DFT results

compound & space group & system & theory & result \\
\hline
HfN8Nb2Ti5 & I4/mmm & iron replacing titanium (site 1 of 2), 10% Fe & DFT (r2SCAN) & density of states within about 0.4 eV of the Fermi level 0.451 states/eV per atom; spin polarisation near the Fermi level -3.26 %; net spin moment of the cell 3.652 μB; largest spin moment on one atom 3.316 μB \\
AsIrTe & P213 & neutral arsenic vacancy, 48-atom cell & hybrid DFT (HSE06) & calculated widest gap near the Fermi level 0.777 eV; calculated gap between filled and empty levels 0.000 eV \\
GaIr2Ni & Fm-3m & iron replacing iridium, 1 in 16 & DFT-PBEsol & density of states within about 0.4 eV of the Fermi level 0.949 states/eV per atom; spin polarisation near the Fermi level -18.22 %; net spin moment of the cell 12.95 μB; largest spin moment on one atom 2.616 μB \\
(001)-oriented In6LaNi4 surface & I-42m & 9.5 Å film & HISS & calculated band gap 0.00 eV \\